Calculated properties

Task: estimate the DD-r²SCAN result for the Va_Ga-Ca_Ga associate in hexagonal gallium mononitride (overall spin moment 1 μB when the defect charge is -1, 2 μB when it is -2, metastable arrangement when it is -1) (remark: may be a broken-symmetry spin state; one charge is never the lowest (negative U); the pair isn't bound at some charges).
Answer: transition level above valence band (-1/-2) 1.93 eV and transition level below conduction band (-1/-2) 1.76 eV

Q: What does r2SCAN meta-GGA give for the point defect Va_Mg in periclase (magnesium monoxide) (spin state with total moment 1 μB for defect charge -1 and 0 μB for defect charge -2) (remark: less sure for a partly filled level; this method missed its lab check)?
A: The transition level above valence band (-1/-2) is 0.65 eV and the transition level below conduction band (-1/-2) is 5.04 eV.

Task: estimate the HSE06 hybrid DFT result for the point defect La_Hf in hafnium zirconate (HfZrO₄) [Pc] (spin state with total moment 2 μB for defect charge +1 and 1 μB for defect charge 0) (remark: the same atoms are lower as another defect; the host itself traps this carrier about as well).
Answer: transition level above valence band (+1/0) 0.63 eV and transition level below conduction band (+1/0) 4.99 eV

Task: estimate the r2SCAN meta-GGA result for Ca on Al's site next to interstitial Cu in α-Al2O3 [R-3c] (in its lowest form at each charge) (remark: not checked against measurements).
Answer: transition level above valence band (+2/+1) 0.85 eV, pressure coefficient of the transition level's height above the valence band (+2/+1) -11 meV/GPa and pressure coefficient of the transition level's depth below the conduction band (+2/+1) 60 meV/GPa

Q: What does HSE06 hybrid DFT give for the point defect La_Zr in zircon (ZrSiO₄) (spin state with total moment 1 μB for defect charge 0 and 0 μB for defect charge -1) (remark: depends on the cell's size)?
A: The transition level above valence band (0/-1) is 0.50 eV and the transition level below conduction band (0/-1) is 5.96 eV.

Task: estimate the G₀W₀@r²SCAN + r²SCAN relaxation energies result for the point defect Ag_La in cubic lanthanum sesquioxide (24d site, 6-fold O coordination, mean distance 2.45 Å) (remark: less sure for a partly filled d or f shell; r2SCAN misplaces the host's 4f levels; a charge may not be stable; the host's gap may be too narrow; not converged with the cell's size; not checked against measurements).
Answer: transition level above valence band (0/-1) 1.71 eV and transition level above valence band (-1/-2) 1.80 eV

Task: estimate the DD-PBE0 on r²SCAN geometries result for interstitially incorporated Ge in amorphous TiO₂ (lowest-energy site per supercell, averaged over supercells) (remark: not checked against measurements; a learned potential made the glass; a charge between them is left out, as it didn't stay on the guest).
Answer: transition level above valence band (+4/+2) 3.10 eV

Task: estimate the r2SCAN meta-GGA result for the point defect Ti_W in 2H-tungsten(IV) selenide [P6₃/mmc] (spin state with total moment 0 μB for defect charge 0 and 1 μB for defect charge -1) (remark: the spin is unsure; this method missed its lab check).
Answer: transition level above valence band (0/-1) 0.12 eV and transition level below conduction band (0/-1) 0.96 eV

Q: What does r2SCAN meta-GGA give for the point defect Niᵢ in monoclinic hafnium(IV) oxide (spin state with total moment 1 μB for defect charge +3 and 0 μB for defect charge +2) (remark: the host itself traps this carrier about as well; this method missed its lab check)?
A: The transition level above valence band (+3/+2) is 0.04 eV and the transition level below conduction band (+3/+2) is 4.54 eV.

Q: What does HSE06 hybrid DFT give for the point defect Moᵢ in dizinc stannate (Zn₂SnO₄) [P4₁22] (remark: a lower state may be missing; less sure for a partly filled d or f shell; an unsure finite-size correction; a charge may not be stable; the host's gap may be too narrow; this method missed its lab check)?
A: The transition level above valence band (+6/+5) is 0.81 eV and the transition level below conduction band (+6/+5) is 2.50 eV.

Task: estimate the r2SCAN meta-GGA result for interstitial Ru in diamond cubic Si [Fd-3m] (net spin 1 μB at charge +1 and 2 μB at charge 0) (remark: one charge would lose its carrier to a band; this method missed its lab check).
Answer: transition level above valence band (+1/0) -0.05 eV and transition level below conduction band (+1/0) 0.82 eV
In experiments on Si (Fd-3m), the defect level above the valence band is 0.26 eV (for Ru, donor, probably interstitial, activation energy).

Task: estimate the HSE06 hybrid DFT result for substrate-free 1L 2H-WS₂ with one Nb adatom (remark: the same atoms are lower as another defect; such values missed their lab check).
Answer: transition level above valence band (+1/0) 1.25 eV, transition level below conduction band (+1/0) 1.11 eV, transition level relative to the vacuum level (+1/0) -4.87 eV, transition level above valence band (0/-1) 2.64 eV, transition level below conduction band (0/-1) -0.28 eV and transition level relative to the vacuum level (0/-1) -3.48 eV

Task: estimate the HSE06 hybrid DFT result for the point defect Au_Ge in alpha-germanium(II) selenide [Pnma] (remark: spin-orbit coupling matters here, and is left out; may be too deep; less sure for a partly filled d or f shell).
Answer: transition level above valence band (0/-1) 0.14 eV and transition level below conduction band (0/-1) 1.23 eV

Task: estimate the r²SCAN+rVV10 with HSE06 band edges result for Sn on Te's site in rhombohedral Bi2Te3 [R-3m] (on the 6c site with 3 Bi + 2 Te neighbours at a mean 3.36 Å) (remark: spin-orbit coupling matters here, and is left out; a charge may not be stable; this method missed its lab check).
Answer: transition level above valence band (0/-1) 0.37 eV, transition level below conduction band (0/-1) 0.47 eV, transition level above valence band (-1/-2) 0.52 eV and transition level below conduction band (-1/-2) 0.33 eV

Q: What does DD-r²SCAN give for the point defect N_O in baddeleyite (zirconium(IV) oxide) (O site with 3 Zr ligands, mean bond length 2.09 Å, net spin moment 1 μB when the charge is +4 and 0 μB when it is +3, metastable geometry at charge +4) (remark: it has rearranged away from the named sites; one charge is never the lowest (negative U); the spin is unsure)?
A: The transition level above valence band (+4/+3) is 1.82 eV and the transition level below conduction band (+4/+3) is 4.19 eV.

Task: estimate the DD-r²SCAN result for the point defect Cr_Ti in anatase titanium(IV) oxide (spin state with total moment 1 μB for defect charge +3 and 2 μB for defect charge +2) (remark: the same atoms are lower as another defect; the spin is unsure; the host itself traps this carrier about as well).
Answer: transition level above valence band (+3/+2) 0.74 eV and transition level below conduction band (+3/+2) 3.23 eV

Task: estimate the DD-RSH-CAM + a hydrogenic model with r²SCAN's band mass result for Er on Cd's site in wurtzite CdS [P63mc] (remark: this method missed its lab check; 4f levels left out).
Answer: transition level above valence band (+1/0) 2.78 eV and transition level below conduction band (+1/0) 0.03 eV

Q: What does r²SCAN with HSE06 band edges give for interstitial Au in cubic BAs [F-43m] (remark: a lower state may be missing; not converged with the cell's size; spin-orbit coupling matters here, and is left out; less sure for a partly filled d or f shell; a charge may not be stable)?
A: The transition level above valence band (0/-1) is 1.49 eV and the transition level below conduction band (0/-1) is 0.34 eV.

Q: What does r²SCAN with HSE06 band edges give for Re on Ta's site in ferroelectric LiTaO3 [R3c] (remark: spin-orbit coupling matters here, and is left out; less sure for a partly filled d or f shell; the host's gap is unsure)?
A: The transition level above valence band (+2/+1) is 2.92 eV and the transition level below conduction band (+2/+1) is 2.52 eV.

Q: What does HSE06 hybrid DFT give for Be on Al's site next to a vacancy of N in wurtzite AlN [P63mc] (net spin 1 μB at charge +1 and 0 μB at charge 0)?
A: The transition level above valence band (+1/0) is 1.75 eV and the transition level below conduction band (+1/0) is 3.85 eV.

Task: estimate the HSE06 + a hydrogenic model with r²SCAN's band mass result for the point defect Mg_Bi in alpha-dibismuth triselenide (remark: spin-orbit coupling matters here, and is left out; this method missed its lab check).
Answer: transition level above valence band (0/-1) 0.00 eV and transition level below conduction band (0/-1) 0.84 eV

Task: estimate the HSE06 hybrid DFT result for the Hᵢ-Mg_Si associate in 4H-carborundum (quasi-cubic (k) Si site, total magnetic moment 2 μB for q = +1 and 1 μB for q = 0, metastable configuration for q = +1).
Answer: transition level above valence band (+1/0) 0.22 eV and transition level below conduction band (+1/0) 2.92 eV

Q: What does dielectric-dependent range-separated hybrid r²SCAN give for substitutional Si on the Sn site in a freestanding puckered SnSe monolayer (remark: an unsure charge correction; such values missed their lab check)?
A: The transition level above valence band (+2/0) is 0.57 eV, the transition level below conduction band (+2/0) is 1.62 eV and the transition level relative to the vacuum level (+2/0) is -4.51 eV.

Q: What does DD-r²SCAN give for Zr on Si's site next to a vacancy of Si in α-quartz SiO2 [P3221] (net spin 1 μB at charge +1 and 0 μB at charge 0)?
A: The transition level above valence band (+1/0) is 2.84 eV and the transition level below conduction band (+1/0) is 7.74 eV.